Calculated properties

formula; system; method; remark; result
surface obtained by adding 1.5 Cl atoms per nm² to the bare (110) face of GaAs; recoil ejection of AsCl from the surface, kick along the outward normal to the group AsCl as a whole, which has 3 As-Ga bonds to the surface and whose As lies 1.99 Å below the highest atom, 1.35 nm² cell at 0 K; r²SCAN; -; "mean As–Ga anchoring bond length, pre-kick 2.49 Å; As-Cl bond length within the group before the kick 2.21 Å; Q_Bader(group) before recoil -0.56 e; pre-recoil Bader charge QB of the As that receives the kick -0.09 e; average net atomic charge (Bader) per Ga atom bonded to it before the recoil is applied 0.76 e"
O_i near the SiO2/Si3N4 interface; 1.5 Å into the amorphous Si3N4 from interface 2, bonded to 3 Si at charge +2, bonded to 2 Si at charge -2; TASK; "one site in one model; includes a wider rearrangement of the stack; the defect moves or rebonds away from this site; its depth differs with its charge; the same calculation in HSE06 missed its lab check"; defect effective U parameter centered on charge state 0 1.44 eV
wurtzite GaN co-doped with Ca (4.17% of cation sites) and Ge (4.17% of cation sites); stress-free, one quasi-random Ga44Ca2Ge2N48 cell, lowest unconstrained path found for polarization reversal in 48 formula units; HSE06 on r2SCAN+rVV10 geometries; -; calculated E_gap (at the transition state) 3.0 eV
gaseous SbF2; name: antimony difluoride; binary-encounter-Bethe (BEB) theory on G0W0 levels//ωB97X-D3(BJ); not checked against measurements; "Maxwellian electron-impact ionization rate coefficient at Te = 2 eV 1.8e-16 m³/s; Maxwellian electron-impact ionization rate coefficient at Te = 3 eV 1.2e-15 m³/s; Maxwellian electron-impact ionization rate coefficient at Te = 5 eV 7.6e-15 m³/s; Maxwellian electron-impact ionization rate coefficient at Te = 10 eV 4e-14 m³/s"